First-principles data

Crystal; Symmetry; Functional; Elastic constant C13 [GPa]; Elastic constant C33 [GPa]; Elastic constant C44 [GPa]; Poisson's ratio (Hill average); Longitudinal speed of sound in a polycrystal [km/s]; Transverse speed of sound in a polycrystal [km/s]
Sc2ZrIn; P4/mmm; WC; 68.49; 91.40; 76.82; 0.268; 4.930; 2.775